Simulation summary

r2SCAN+D3(BJ) predicts that AlB3N4 (Imm2) (at 3 GPa) (remark: doubtful) has a directional harmonic mean hole mass ⟨1/m_h*⟩⁻¹ of 1.085 m0.
PBE gives LiPb2C4 (Amm2) a density ρ of 5.147 g/cc, an average nearest-neighbor distance of 1.847 Å, a lattice parameter a of 3.388 Å, a lattice constant b of 5.325 Å, a c-axis length of 16.79 Å and an average distance from the Pb site to its 4 nearest neighbors of 3.025 Å.